Calculated properties

## Cr2PbRb3O4 (P1, No. 1)
r²SCAN+rVV10 results
volume per atom: 22.8 Å³ per atom

## CaGe2F6 (Fdd2, No. 43)
PBE results
mass density: 2.06 g/cm³
energy relative to competing phases: 10 meV per atom
cohesive energy per atom: 4.53 eV atom⁻¹

## Ti2Cu2Rb3Cl13 (Pmm2, No. 25)
r²SCAN+rVV10 results
mass density: 3.14 g/cm³
energy relative to competing phases: 19 meV per atom
cohesive energy per atom: 3.71 eV atom⁻¹

## KAg2SbS4 (I-42m)
HSEsol results
theoretical band-gap energy: 1.50 eV

## CrTlF4 (C2/c, No. 15)
r²SCAN+U results
maximum magnetic moment on an individual atom: 2.37 Bohr magnetons
net magnetization: 0.00 T
lowest energy among non-FM spin configurations, referenced to FM: -5 meV per magnetic atom

## YNaSe2 (R-3m, No. 166)
HSE06 results
theoretical lowest direct bandgap: 3.73 eV

## Ni2Hg3Se2F6 (P-3m1, No. 164)
r2SCAN results
maximum magnetic moment on an individual atom: 1.70 Bohr magnetons
net magnetization: 0.20 T
lowest energy among non-FM spin configurations, referenced to FM: 0.0 meV per magnetic atom

## KLaTi2O6 (P4/mmm)
r2SCAN results
volume per atom: 11.9 Å³ per atom

## ZnFe2Na4As4 (I-42m, No. 121)
r²SCAN+rVV10 results
net magnetic moment μ: 0.00 μ_B/atom

## Hf2ON2 (P-3m1, No. 164)
r2SCAN results
mass density: 11.24 g/cm³
energy relative to competing phases: 165 meV per atom
cohesive energy per atom: 7.33 eV atom⁻¹

## LiFeO5As (P-1, No. 2)
r²SCAN+U results
theoretical lowest direct bandgap: 0.42 eV

## CrAl3O6 (R-3, No. 148)
r²SCAN+U results
ΔHf: -3.12 eV atom⁻¹

## chalcopyrite manganese germanium phosphide
PBE results
mass density: 3.87 g/cm³
energy relative to competing phases: 275 meV per atom
cohesive energy per atom: 3.74 eV atom⁻¹

## CuNi2TeO6 (P1)
r2SCAN results
mass density: 6.45 g/cm³
energy relative to competing phases: 36 meV per atom
cohesive energy per atom: 4.29 eV atom⁻¹

## Ni3W3BP2 (P-6, No. 174)
r2SCAN results
mass density: 12.77 g/cm³
energy relative to competing phases: 69 meV per atom
cohesive energy per atom: 5.99 eV atom⁻¹
Fermi-level density of states: 0.51 per eV per atom

## MoMnLa2O6 (P21/c, No. 14)
r²SCAN+U results
remark: the magnetic order is undecided
net magnetic moment μ: 0.30 μ_B/atom